| compound | system | method | remark | result |
|---|---|---|---|---|
| amorphous B0.333C0.667:H (10 at.% H, 1.807 g/cc) | - | r²SCAN+rVV10 | a learned potential made the glass | harmonic cV at 100 K 0.201 J g⁻¹ K⁻¹; harmonic cV at 150 K 0.386 J g⁻¹ K⁻¹; harmonic cV at 200 K 0.585 J g⁻¹ K⁻¹; harmonic cV at 250 K 0.781 J g⁻¹ K⁻¹; harmonic cV at 300 K 0.965 J g⁻¹ K⁻¹; harmonic cV at 400 K 1.28 J g⁻¹ K⁻¹ |
| amorphous germanium-silicon-selenium (36 at.% Ge, 14 at.% Si and 50 at.% Se) | - | r²SCAN+rVV10 | a learned potential made the glass | harmonic cV at 100 K 0.228 J g⁻¹ K⁻¹; harmonic cV at 150 K 0.279 J g⁻¹ K⁻¹; harmonic cV at 200 K 0.306 J g⁻¹ K⁻¹; harmonic cV at 250 K 0.322 J g⁻¹ K⁻¹; harmonic cV at 300 K 0.332 J g⁻¹ K⁻¹; harmonic cV at 400 K 0.343 J g⁻¹ K⁻¹ |
| amorphous germanium-tellurium-selenium (35 at.% Ge, 29 at.% Te and 36 at.% Se) | - | r²SCAN+rVV10 | a learned potential made the glass; this method failed its lab check; its conductivities tend to be low | harmonic (Allen-Feldman) thermal conductivity at 100 K 0.131 W/m·K; harmonic (Allen-Feldman) thermal conductivity at 150 K 0.138 W/m·K; harmonic (Allen-Feldman) thermal conductivity at 200 K 0.140 W/m·K; harmonic (Allen-Feldman) thermal conductivity at 250 K 0.142 W/m·K; harmonic (Allen-Feldman) thermal conductivity at 400 K 0.143 W/m·K; harmonic (Allen-Feldman) thermal conductivity at 500 K 0.144 W/m·K |
| amorphous Si18.5Ge9.1Sr8.7O63.8 | - | r²SCAN+rVV10 | a learned potential made the glass | k_min(300 K) in the Cahill-Pohl model 0.87 W/m·K; high-temperature limit of the Cahill-Pohl minimum thermal conductivity 0.96 W/m·K; longitudinal speed of sound 4.87 km/s; shear sound velocity 2.76 km/s |
| amorphous As27Te49Se24 | - | r²SCAN+rVV10 | a learned potential made the glass | ρ 5.174 g/cm3; Young's modulus E 17.179 GPa; average coordination number 2.360; mean bond length 2.619 angstrom; per-atom formation energy 0.070 eV atom⁻¹ |
| amorphous Si62P20Zn18 oxide | - | r²SCAN+rVV10 | a learned potential made the glass; this method failed its lab check; its conductivities tend to be low | harmonic (Allen-Feldman) thermal conductivity at 600 K 0.901 W/m·K |
| amorphous Hf19.1La8.5Al3.9Ti3.9O64.6 | - | r²SCAN+rVV10 | a learned potential made the glass | harmonic cV at 500 K 0.377 J g⁻¹ K⁻¹; harmonic cV at 600 K 0.389 J g⁻¹ K⁻¹ |
| amorphous Sb46S54 | - | r²SCAN+rVV10 | a learned potential made the glass; its conductivities tend to be high | k_min(300 K) in the Cahill-Pohl model 0.31 W/m·K; high-temperature limit of the Cahill-Pohl minimum thermal conductivity 0.31 W/m·K; longitudinal speed of sound 2.50 km/s; shear sound velocity 1.35 km/s |
| amorphous In24.5Al6.3Ga5.9Sn2.8O60.6 | - | r²SCAN+rVV10 | a learned potential made the glass; this method failed its lab check; its conductivities tend to be low | harmonic (Allen-Feldman) thermal conductivity at 600 K 0.896 W/m·K |
| amorphous germanium-selenium-sulfur (32 at.% Ge, 63 at.% Se and 5 at.% S) | - | r²SCAN+rVV10 | a learned potential made the glass; this method failed its lab check; its conductivities tend to be low | harmonic (Allen-Feldman) thermal conductivity at 600 K 0.155 W/m·K |
| amorphous Ge20Nb9.2Ti2.5O68.2 | - | r²SCAN+rVV10 | a learned potential made the glass; the cells have voids | optical dielectric constant 3.20; εs 9.17 |
| amorphous Zr16Ti10.5Hf3.7Y3.7O66 | - | r²SCAN+rVV10 | a learned potential made the glass; this method failed its lab check; its conductivities tend to be low | harmonic (Allen-Feldman) thermal conductivity at 600 K 1.16 W/m·K |
| amorphous germanium-arsenic-tellurium (34 at.% Ge, 26 at.% As and 40 at.% Te) | - | r²SCAN+rVV10 | a learned potential made the glass | ρ 5.26 g/cm3 |
| amorphous SiN1.333 | Pd_{Si} defect | HSE06 | this method missed its lab check in oxides; a learned potential made the glass; often inside a band | trap level σ over sites (vertical transition -2 → -3, energies from Ev) 0.66 eV |
| amorphous Al22.8Ta12.3O64.9 | - | r²SCAN+rVV10 | a learned potential made the glass | harmonic cV at 100 K 0.155 J g⁻¹ K⁻¹; harmonic cV at 150 K 0.248 J g⁻¹ K⁻¹; harmonic cV at 200 K 0.327 J g⁻¹ K⁻¹; harmonic cV at 250 K 0.390 J g⁻¹ K⁻¹; harmonic cV at 300 K 0.439 J g⁻¹ K⁻¹; harmonic cV at 400 K 0.506 J g⁻¹ K⁻¹ |
| amorphous indium-germanium-antimony-selenium (6 at.% In, 23 at.% Ge, 22 at.% Sb and 49 at.% Se) | - | r²SCAN+rVV10 | a learned potential made the glass; its conductivities tend to be high | k_min(300 K) in the Cahill-Pohl model 0.33 W/m·K; high-temperature limit of the Cahill-Pohl minimum thermal conductivity 0.33 W/m·K; longitudinal speed of sound 2.65 km/s; shear sound velocity 1.47 km/s |